Simulation summary

formula, case, method, remark, result
monoclinic zirconia, "Rh substitutional on Zr, net magnetization 2 μB (q = +1), 1 μB (q = 0)", HSE06, "the host also self-traps holes; such barriers missed their lab check, and real ones can be far lower", "classical hole capture barrier at charge 0 from the configuration coordinate diagram 0.03 eV; Marcus-theory energy barrier to hole capture, initial charge 0 0.01 eV"
P at the Mo(110)/TiN(111) coincidence interface with N-terminated TiN, "one solute atom per 0.98 nm², with TiN strained 0.2% and -2.7% to fit a 14:13 surface-cell match at 0.8° rotation", PBEsol, "not checked against measurements; an idealized interface, with no sites tried inside the TiN", solute segregation energy to the lowest-energy site from a substitutional site in bulk Mo (negative if bound) -0.46 eV
clean molybdenum (110) surface, "reaction GaMe3 → C3H8Ga* + H* (by C-H scission; GaMe3 = trimethylgallium) at a full inhibitor layer of butanethiol (bound by BuSH → C4H9S* + ½ H2; 5.9 per nm²), less one molecule per cell,, lateral cell area 1.54 nm², under 10 Pa of gas", transition-state theory on rev-vdW-DF2//r²SCAN+rVV10, "not checked against measurements; assumes that the H is carried off; from a constrained structure, not a true saddle; other bonds change too; the top may be a constrained point on the way into the layer; with estimated vibrations", "lg(r_net / s⁻¹) per site, competing pathways excluded, T = 150 °C -9.8; lg(r_net / s⁻¹) per site, competing pathways excluded, T = 250 °C -7.9; lg(r_net / s⁻¹) per site, competing pathways excluded, T = 350 °C -6.6"
polar o-phase (Pca21) HfO2 (001) film with 6 layers of metal ions and vacuum on both sides, "c-axis polarization, per 26 Å² cell: 1 extra NH2⁻ on the positive side, 1 extra H⁺ on the negative side", r²SCAN+rVV10, not checked against measurements; sensitive to the arrangement of H, E_vac(P+ face) − E_vac(P− face) -1.31 eV
"Al2O3 (amorphous, bare surface)", "S atom (bonded to 2 H, and to Al of the surface; donating an H bond to O) of intact adsorbed H2S, surface concentration Γ = 0.90 nm⁻²", HSE06 ΔSCF on r²SCAN+rVV10 geometries, "its lab check passed, but had no case like this; one small patch, and a learned potential made the glass; at best metastable, as a reacted form is lower", S 2p3/2 XPS binding energy referred to the vacuum level of the surface before adsorption and calibrated to a single measured peak 170.66 eV
initially clean Ag(111) after adsorption of 6.9 Cl atoms per nm², "removal of one surface atom as AgCl(g), surface area of 0.86 nm² per cell", r²SCAN+rVV10, not checked against measurements; an upper bound, "removal energy at the easiest site found, with any ligands taken from the surface 2.79 eV"
Mo_2 cluster adsorbed on a freestanding MoS2 monolayer with a top-side S vacancy concentration of 1/16, "lowest-energy structure found, unreacted with the surface", r²SCAN+rVV10, this method missed its lab check; rests on an intact structure that is metastable against reacting with the surface; the flat form isn't level, E/atom above the bulk metal 2.36 eV; mean adsorption energy per atom relative to free atoms (positive = exothermic) 3.63 eV
amorphous InGaZnO4, "O atom (bonded to 2 Ga and 1 Zn; 3.90 Å from the defect) at interstitial H (charge -1; as H on metal; nearest metals Zn at 1.8 Å, In at 2.0 Å, Ga at 2.8 Å, Ga at 3.1 Å and In at 3.2 Å)", HSE06 on r²SCAN geometries, such values missed their lab check; a learned potential made the glass; usually not the lowest form at this charge, ¹⁷O quadrupolar coupling constant C_Q 6.13 MHz
"Te-doped 3C-SiC (F-43m, 7.6×10²⁰ cm⁻³, 1.56% of C sites substituted)", "non-SOC calculation, ordered array of neutral impurities, host at its undoped r2SCAN lattice constants", HSE06 on r²SCAN geometries, not checked against measurements, εF − εc for rigid undoped-host bands at matched electron concentration 0.658 eV; rigid-band density of states at the Fermi level of the undoped host at the same electron concentration 3.9e+21 per eV per cm³
SiH2I + Cl⁻ channel of DEA to gaseous SiH2ClI, -, CCSD(T)//ωB97X-D3(BJ), not checked against measurements, thermochemical threshold Eth(0 K) 1.04 eV
O guest atom in an interstitial hole of the asymmetric 77° (9 -5 -4 -3)/(-3 8 -5 -7) grain boundary of A3 (hcp) Ru, "site 35 of 116, sorted from most to least stable with an ML potential, 1.09 solute atoms nm⁻²", r2SCAN, not checked against measurements; the solute changed the boundary's structure; it moved off that site as it relaxed, impurity segregation energy from the most stable site in the ruthenium bulk (negative if the impurity is bound) -1.33 eV
the gas-phase reaction ZrCp2Cl2 + HF → ZrCp2FCl + HCl, -, r²SCAN-D4//PBE0-D3(BJ), not checked against measurements; the barrier from the reactants' complex may be much higher, "HTS − ΣH(separated reactants) at 298 K, one step -0.5 kJ/mol"
SiO2 on Si(110) (model 2), "Si dangling bond (backed by three Si, a centre of the Pb family) near the interface, 2.2 Å into the Si from interface 2", HISS, one site in one model; the same calculation in HSE06 failed its lab check, "spacing of the (q/q−1) and (q+1/q) charge transition levels, U_eff = ε(q/q−1) − ε(q+1/q), at q = 0 0.85 eV"
La-substituted polar orthorhombic Hf0.5Zr0.5O2 with La on 12.5% of cation sites and 3.12% of the O sites vacant to compensate it, "cell relaxed to zero stress, single Hf14Zr14La4O62 SQS, all units switched together through Pbcm, oxygen penetrating the cation planes", r²SCAN+rVV10, this method missed its lab check; includes an atom's hop to another site; real films switch at far lower fields, forward intrinsic coercive field (maximum-slope estimate from the switching path) 16.0 MV/cm; intrinsic Ec from the steepest slope of the path (backward) 33.4 MV/cm
zincblende indium phosphide, Mo interstitial defect, HSE06, a lower state may be missing; a charge may not be stable; a further charge may be stable; this method missed its lab check, most positive stable charge 3 e
gas-phase reaction GaMe2(OiPr) + H2O → GaMe2(OH) + iPrOH, -, transition-state theory on ωB97M-V//PBE0-D3(BJ), not checked against measurements; the saddle lies below the separated products; the reactants first form a complex; the barrier from the reactants' complex may be much higher, "log10(k_obs/s⁻¹) under pseudo-first-order conditions, 100 Pa co-reactant, 200 °C 5.7; log10(k_obs/s⁻¹) under pseudo-first-order conditions, 100 Pa co-reactant, 300 °C 5.0; log10(k_obs/s⁻¹) under pseudo-first-order conditions, 100 Pa co-reactant, 400 °C 4.6"